| Formula | Space group | System | Theory | Remark | Result |
|---|---|---|---|---|---|
| amorphous Al2O3 with 7.2 OH per 100 Å² of surface | - | reaction SiMe3(NEt2) → SiMe3* + NEt2* (SiMe3(NEt2) = (diethylamino)trimethylsilane), 1.11 nm² cell | HSE06-D3(BJ)//r2SCAN+rVV10 | r2SCAN+rVV10 missed its lab check on barriers; one patch of a glass that a learned potential made; the slab has a lower form | energy barrier with respect to the adsorbed state 1.57 eV; ETS relative to the separated reactants 0.38 eV |
| substrate-free ZrO2 film with a thickness of 4 cation layers, cut parallel to the (001) plane of the polar Pca21 crystal | - | polar axis c, with 2 H2O taken up on each face per 27 Å² cell, faces named by its polarization as cut | r2SCAN+rVV10 | not checked against measurements; the film left that phase as it relaxed, and what it became depends on the search | slab energy in excess of the bulk crystal and free H2O at 0 K, divided by the total area of both surfaces -0.154 J m⁻²; E − E_ref (ref.: bulk monoclinic P21/c with isolated H2O at 0 K) -29.6 meV per cation |
| orthorhombic titanium disilicide | #70 | migration of the Ag interstitial, axes a < b < c | DFT (r2SCAN) | - | magnetic moment of Ag at the transition state 0.0 Bohr magnetons; defect relaxation volume in the saddle-point configuration 26.9 Å³; minimum Ag-Si distance at the transition state 2.29 angstrom; minimum Ag-Ti distance at the transition state 2.57 angstrom |
| wurtzite AlN with Nd on 8.33% of the cation sites | - | stress-free, one quasi-random Al44Nd4N48 cell | r2SCAN+rVV10 | - | Al effective coordination number 4.0; average bond length of Al 1.902 angstrom; Nd effective coordination number 4.1; average bond length of Nd 2.271 angstrom; N effective coordination number 3.8; average bond length of N 1.907 angstrom |
| cubic silicon | #227 | interstitial chlorine atom at a pure-edge Lomer dislocation, Burgers vector 1/2⟨110⟩, line along ⟨110⟩, glide plane (001), core structure: 5/7 ring, one defect per 15.4 Å of line | DFT (r2SCAN) | this method missed its lab check; the crystal between the cell's cores is strongly sheared | defect–dislocation binding energy at EF = EV + 0.21 eV, positive for attraction 2.63 eV; defect–dislocation binding energy at EF = EV + 0.54 eV, positive for attraction 2.63 eV |
| reactant complex of the gas-phase reaction Ti(N(CH3)2)4 + SiH(NH2)3 → TiH(N(CH3)2)3 + Si(NH2)3(N(CH3)2) | - | singlet; second reactant: a molecular model of a hydride on nitride; surface modeled: silicon nitride | r2SCAN-D4//ωB97X-D3(BJ) | not checked against measurements | ΔH_298 with respect to the isolated reactants -3.0 kJ/mol |
| bare W(110) | - | C atom (bonded to H, N and C, and to W of the surface; one of 2 alike) of intact adsorbed imidazole, coverage 0.88 per nm² | PBEsol ΔSCF on r2SCAN+rVV10 geometries | not checked against measurements | core-level C 1s binding-energy shift (relative to C bonded to H, C and N in gaseous imidazole, 1.37 and 1.37 Å from its heavy neighbours, after adding the adsorbate-free surface's work function) -1.20 eV |
| triclinic HZO | #2 | P substitutional on O, an ordered alloy, on the 2i site with 1 Hf + 2 Zr + 1 O neighbours at a mean 2.20 Å | G0W0@r2SCAN + r2SCAN relaxation energies | an unsure finite-size correction; the host's gap may be too narrow; not converged with the cell's size; not checked against measurements | E(3+/5+) - E_VBM 2.58 eV |
| gas-phase dissociation AlMe2(NCO) → AlMe2 + NCO | - | - | CCSD(T)//ωB97X-D3(BJ) | not checked against measurements | bond dissociation energy D_0 5.50 eV |
| OsBr4⁻(g) → OsBr3(g) + Br⁻(g) | - | - | ωB97M-V//ωB97X-D3(BJ) | not checked against measurements | dissociation energy (T = 0 K) 2.94 eV |
| amorphous InGaZnO4 with a low mass density of 5.53 g cm⁻³ | - | O atom (bonded to 1 In, 1 Ga and 2 Zn; to 1 In, 1 Ga and 1 Zn without the defect; 2.58 Å from the defect) at an O vacancy (charge 0; the missing O was bonded to 1 In, 1 Ga and 1 Zn; nearest metals Ga at 1.6 Å, In at 1.8 Å, Zn at 1.9 Å, Zn at 3.1 Å and Zn at 3.1 Å) | DFT (r2SCAN) | not checked against measurements; a learned potential made the glass; includes a lasting rearrangement of the glass; with the core hole its sign may differ | initial-state O 1s core-level shift (CLS) from the mean O binding energy in the defect-free film 0.02 eV; O 1s BE shift (initial state only, same atom, defective minus pristine) 0.15 eV |
| clean ruthenium (0001) surface | - | reaction [C5H7O2]* + Ru(tmm)(CO)3 → [C5H7O2]Ru(tmm)(CO)2* + CO (Ru(tmm)(CO)3 = tricarbonyl(trimethylenemethane)ruthenium) at a full inhibitor layer of acetylacetone (enol) (bound by Hacac → C5H7O2* + ½ H2; 2.5 per nm²), less one molecule per cell,, 1.57 nm² cell, gas at 10 Pa | transition-state theory on optB88-vdW//r2SCAN+rVV10 | not checked against measurements; from a constrained structure, not a true saddle; other bonds change too; the top may be a constrained point on the way into the layer; with estimated vibrations | log10 of the net turnover frequency in s⁻¹ at 150 °C, neglecting competing reactions -3.2; log10 of the net turnover frequency in s⁻¹ at 250 °C, neglecting competing reactions -2.7; log10 of the net turnover frequency in s⁻¹ at 350 °C, neglecting competing reactions -2.4 |
| gas-phase dissociative ionization e⁻ + Zn(OH)(dmap) → Zn(dmap) + OH⁺ + 2 e⁻ | - | dmap: 1-dimethylamino-2-propoxo | B2GP-PLYP-D3(BJ)//ωB97X-D3(BJ) | not checked against measurements | thermodynamic threshold (T = 0 K) 17.26 eV |
| gas-phase reaction between WOCl4 and NH3 yielding the addition product W(NH2)(OH)Cl4 | - | - | ωB97X-D3(BJ) | - | hydrogen–nitrogen distance across the broken bond in the product 3.77 angstrom; H–N Mayer bond order in the product (broken bond) 0.00; length of the newly formed W–N bond in the product 1.93 angstrom; Mayer bond order (MBO) of the newly formed W–N bond in the product 1.32; length of the newly formed H–O bond in the product 0.97 angstrom; Mayer bond order (MBO) of the newly formed H–O bond in the product 0.92 |
| loss of CO* from Pt(CO)* to leave Pt* on the Si-terminated (011) facet of PtSi (axes chosen so that b < a < c) | - | - | optB88-vdW//rev-vdW-DF2 | this method puts whole depositions too far uphill | reaction energy relative to isolated adsorbed species, without coadsorbate interactions 1.40 eV |
| CuAu-I GaAlAs2 | - | Bi substitutional on Ga, an ordered alloy | G0W0@r2SCAN + r2SCAN relaxation energies | spin-orbit coupling matters here, and is left out; not converged with the cell's size; not checked against measurements | E(0/+) - E_VBM 0.93 eV |
| gas-phase dissociative ionization e⁻ + TaCl4(StBu) → TaCl4⁺ + StBu + 2 e⁻ | - | - | r2SCAN-D4//ωB97X-D3(BJ) | not checked against measurements | thermodynamic threshold (T = 0 K) 9.81 eV |
| HfF4(100) | - | reaction Hf(acac)* + F* + Hacac(g) → Hf(acac)2* + HF(g) at a top Hf atom (originally bonded to 6 F), 1.52 nm² cell | r2SCAN+rVV10 | not checked against measurements; a state may be metastable | reaction energy for uptake of the ligand -0.16 eV |
| δ-AuSn | #194 | r2SCAN structure | HSE06 + Boltzmann transport with a constant relaxation time | the same calculation in r2SCAN missed its lab check on Hall coefficients for a constant mean free path | weak-field ordinary Hall coefficient at 295 K with the magnetic field along the a axis -1.30 ×10⁻¹⁰ m³/C; low-field ordinary RH (295 K, H ∥ c) -1.79 ×10⁻¹⁰ m³/C; direction-averaged ordinary low-field Hall coefficient RH at 295 K (negative for electrons) -1.47 ×10⁻¹⁰ m³/C |
| amorphous In-Ga-Zn oxide (In:Ga:Zn = 4:1:1) | - | O atom (neighbours In at 2.09 Å (which has 5 O), In at 2.18 Å (5 O), In at 2.27 Å (5 O), In at 2.41 Å (5 O); 2.61 Å from the defect) at an O vacancy (charge 0; the missing O was bonded to 2 In and 1 Ga; nearest metals In at 1.6 Å, In at 1.8 Å, Ga at 2.8 Å, In at 3.2 Å and In at 3.9 Å) | LAK on r2SCAN geometries | such values missed their lab check; a learned potential made the glass; includes a lasting rearrangement of the glass | ¹⁷O C_Q 2.37 MHz; EFG tensor asymmetry 0.83 |
| WF6 on amorphous HfO2 bearing 6.7 nm⁻² F | - | coverage 0.84 per nm², intact | rev-vdW-DF2//r2SCAN+rVV10 | not checked against measurements; one small patch, and a learned potential made the glass; the surface is metastable, as it has a lower form; a bond of the surface opens | adsorption energy (negative if bound) -1.00 eV |
| reaction Mo((CH3)3CN)* → Mo(CH3C(CH2)(CH3)N)* + H* on Si-terminated tetragonal MoSi2(112) | - | - | r2SCAN+rVV10//rev-vdW-DF2 | this method puts whole depositions too far uphill | reaction energy relative to isolated adsorbed species, without coadsorbate interactions -0.06 eV |
| gas-phase dissociative ionization e⁻ + AsCl2(OtBu) → AsCl(OtBu) + Cl⁺ + 2 e⁻ | - | - | r2SCAN-D4//ωB97X-D3(BJ) | not checked against measurements | thermodynamic threshold (T = 0 K) 16.35 eV |
| vacant O site in amorphous Ga–Zn oxide (Ga:Zn = 1:5) | - | 28 sampled sites that can trap electrons, Fermi level at the conduction band minimum | DFT (r2SCAN) | a learned potential made the glass; not checked against measurements | share of sites most stable in charge state 0 61 %; share of sites most stable in charge state +2 39 % |
| a-In–Ga–Zn–O with cation ratio In:Ga:Zn = 1:3:2 | - | O atom (bonded to 3 Ga at 1.85 to 2.05 Å), defect-free, quenched sample 2 | HSE06 on r2SCAN geometries | such values missed their lab check; a learned potential made the glass | ¹⁷O C_Q 3.83 MHz |
| tetragonal Ti2CN | #141 | Mo–vacancy pair moving on the Ti sublattice, an ordered alloy | DFT (r2SCAN) | - | Bader charge on Mo at the saddle point 1.59 e; magnetic moment of Mo at the transition state 0.0 Bohr magnetons; defect relaxation volume in the saddle-point configuration 5.0 Å³; minimum Mo-C distance at the transition state 2.03 angstrom; minimum Mo-N distance at the transition state 2.14 angstrom |
| RuCp2 adsorbed on β-Si3N4(0001) with 6.0 NH2 and 6.0 NH per nm² | - | coverage 0.67 per nm², intact | r2SCAN+rVV10 | - | d_min(Ru_ads···H_surf), nonbonded 3.12 angstrom; largest-magnitude change in Ru-C bond length on adsorption (signed) 0.012 angstrom |
| the third intermediate in the aqueous cleavage of the Si-N bond of Si(OH)2-NH in the ring Si(OH)2NH(SiH2NH)3 (a cluster model of silicon nitride) by F⁻ | - | 3 further explicit waters, etchant at 1 mol/L, associative path; at this point: adduct | ωB97M-V/SMD//B3LYP-D4 | - | Wiberg bond index of the Si–N bond to the leaving group 0.39; IAO partial charge of the central Si 1.84 e; net atomic charge of the leaving N from IAO population analysis -0.94 e; WBI(Si–F, new bond) 0.48 |
| gas-phase ligand-exchange reaction In(CH3)3 + Al(C2H5)3 → In(C2H5)(CH3)2 + Al(C2H5)2(CH3) | - | - | ωB97X-D3(BJ) | - | entropy change of the reaction at 298 K and 1 bar 13.2 J/(mol K); zero-point energy correction to the reaction enthalpy 0.3 kJ/mol |
| Cu–Ir pair (neutral atoms, isolated) | - | lowest electronic state found, relative to the separate atoms | scalar-relativistic CCSD(T) | not checked against measurements; lacks spin-orbit coupling, which matters here | interatomic potential at 1 Å 156.8 eV; interatomic potential at 1.1 Å 96.02 eV; interatomic potential at 1.2 Å 58.99 eV; interatomic potential at 1.3 Å 36.22 eV; interatomic potential at 1.4 Å 22.08 eV; interatomic potential at 1.5 Å 13.20 eV |
| the gas-phase reaction Li(iPr-amd) + H2O → Li(OH) + HiPr-amd | - | iPr-amd: N,N'-diisopropylacetamidinato | r2SCAN-D4//PBE0-D3(BJ) | not checked against measurements; the saddle lies below the separated products; the reactants first form a complex; the barrier from the reactants' complex may be much higher | ΔH‡ (298 K), one step, relative to separated reactants -71.8 kJ/mol |
| the reaction Al(C2H5)F* → Al(C2H5)* + F* on Al-terminated γ-TiAl(110) | - | - | rev-vdW-DF2 | this method puts whole depositions too far uphill | reaction energy relative to isolated adsorbed species, without coadsorbate interactions 0.31 eV |